Calculated properties

With r²SCAN, we obtain for a Ti vacancy (VTi) in Si3 Ti5 (space group #193) (the 6g Ti site) a relaxation volume (192-site supercell) of -0.6 Å³ and a distance from the vacant site to the nearest Si atom of 2.47 Å. Calculations on a Si vacancy (VSi) in alpha-quartz SiO2 (space group #154) (in its lowest form at each charge) with DD-r2SCAN (remark: depends on the cell's size; not checked against measurements) yield a relaxation volume (charge 0) of -11.7 Å³, a slope of the formation energy with tensile biaxial strain in the (001) plane (charge 0) of -67 meV/%, a slope of the formation energy with tensile strain under uniaxial stress along [100] (charge 0, minimum over orientations) of -85 meV/% and a slope of the formation energy with tensile strain under uniaxial stress along [100] (charge 0, maximum over orientations) of 65 meV/%. With r²SCAN, we obtain for an O–O defect pair (OC–OC) in 4H-SiC (space group #186) (in its lowest form at each charge) (remark: not checked against measurements) a relaxation volume (charge +2, Fermi level at the valence band top) of 1.5 Å³, a relaxation volume (charge +2, Fermi level at the conduction band bottom) of 2.2 Å³, a slope of the formation energy with tensile biaxial strain in the (001) plane (charge +2, Fermi level at the valence band top) of -151 meV/%, a slope of the formation energy with tensile strain under uniaxial stress along [100] (charge +2, Fermi level at the valence band top, minimum over orientations) of -232 meV/% and a slope of the formation energy with tensile strain under uniaxial stress along [100] (charge +2, Fermi level at the valence band top, maximum over orientations) of 74 meV/%. Calculations on a Mo–vacancy defect pair (MoRu–VRu) in Ru (in the lowest form on its migration path) with RPBE (remark: a rival form or path lies close; the same calculation in PBEsol missed its lab check) yield a relaxation volume of -2.3 Å³. With HSE06, we obtain for a vacancy of B next to a vacancy of N in BN (space group F-43m) (in its lowest form at each charge) (remark: not checked against measurements) a relaxation volume (charge 0) of 3.8 Å³, a slope of the formation energy with tensile biaxial strain in the (001) plane (charge 0) of -150 meV/%, a slope of the formation energy with tensile strain under uniaxial stress along [110] (charge 0, minimum over orientations) of -134 meV/% and a slope of the formation energy with tensile strain under uniaxial stress along [110] (charge 0, maximum over orientations) of -17 meV/%. Calculations on a Mn–vacancy defect pair (MnCo–VCo) in alpha-Co (in the lowest form on its migration path) with RPBE (remark: a rival form or path lies close; this method missed its lab check) yield a relaxation volume of -2.1 Å³. With RPBE, we obtain for Pt on Cu's site next to a vacancy of Cu in Cu (space group Fm-3m) (in the lowest form on its migration path) (remark: the same calculation in PBEsol missed its lab check) a relaxation volume of 0.0 Å³. Calculations on Sc on Ti's site in anatase TiO2 (space group I41/amd) (in its lowest form at each charge) with r²SCAN (remark: not checked against measurements) yield a relaxation volume (charge -1, Fermi level at the valence band top) of 6.1 Å³, a relaxation volume (charge -1, Fermi level at the conduction band bottom) of 6.6 Å³, a slope of the formation energy with tensile biaxial strain in the (001) plane (charge -1, Fermi level at the valence band top) of -110 meV/% and a slope of the formation energy with tensile strain under uniaxial stress along [100] (charge -1, Fermi level at the valence band top) of -44 meV/%. With HSE06, we obtain for Mg at an interstitial site (Mg_i) in θ-Al2O3 (in the lowest form on its migration path) (remark: a rival form or path lies close; not checked against measurements) a relaxation volume (charge +2, Fermi level at the valence band top) of 11.9 Å³ and a relaxation volume (charge +2, Fermi level at the conduction band bottom) of 26.5 Å³. Calculations on substitutional N (N_Si) in the off-centre configuration in Si2 Zr1 (space group #63) (the 4c Si site whose nearest neighbor is Si at 2.60 Å) with r²SCAN yield a relaxation volume (216-site supercell) of 0.6 Å³, a distance from the defect atom to the nearest Si atom of 1.84 Å, a displacement of the N defect atom from the center of its site of 0.83 Å and a Bader charge of the N defect atom of -2.00 e. Calculations on a C-for-Si substitution (CSi) in Ni1 Si1 (space group #62) with r²SCAN yield a relaxation volume (192-site supercell) of -5.5 Å³, a distance from the defect atom to the nearest Ni atom of 1.93 Å, a displacement of the C defect atom from the center of its site of 0.32 Å and a Bader charge of the C defect atom of -0.76 e. With r²SCAN, we obtain for a Ge–vacancy defect pair (GeAu–VAu) in Au (in the lowest form on its migration path) (remark: a rival form or path lies close; the same calculation in PBEsol missed its lab check) a relaxation volume of -7.3 Å³.